Calculated properties

We ran DFT-r2SCAN on the (110) face of intermetallic Hf₅Mn₄Ru (P4/mmm) (6.7 Å slab) and found that its N(E) within ~0.2 eV of EF is 0.903 states/eV per atom, its spin polarisation of the electronic states near the Fermi level is -44.31 % and its maximum local spin moment is 3.639 μ_B. We ran r²SCAN+rVV10 on the (001) face of intermetallic CoCu₂Al₄ (C2/m) (8.0 Å slab) and found that its N(E) within ~0.2 eV of EF is 0.458 states/eV per atom. When intermetallic BaCuSn (C2/m) is calculated with r²SCAN+SOC, the N(E) within ~0.2 eV of EF is 0.580 states/eV per atom. We ran DFT-PBEsol on the (110) face of intermetallic Ba₄PtAg₂ (C2/m) (9.0 Å slab) and found that its N(E) within ~0.2 eV of EF is 0.804 states/eV per atom. When a (112̄0) surface slab of Ba₂AgSi (barium silver silicide) (approximately 9 Å thick, indexed in the unit cell of the ordered structure) is calculated with DFT-HSE06 (remark: doubtful: a missing or small moment may come from starting with too little spin, or none), the N(E) within ~0.2 eV of EF is 0.495 states/eV per atom. When the (001) face of δ-elemental chromium (12.9 Å slab) is calculated with DFT-PBEsol, the N(E) within ~0.2 eV of EF is 1.072 states/eV per atom. We ran DFT-r2SCAN on a (110) film of BaSr2Zn (about 8 Å thick (on the ordered crystal's own axes), with La for the outermost Ba) and found that its N(E) within ~0.2 eV of EF is 1.212 states/eV per atom. We ran PBEsol+D3(BJ) on the (10-11) surface of Ca4Ga2Al (R-3m) (4.4 Å film) and found that its N(E) within ~0.2 eV of EF is 1.135 states/eV per atom.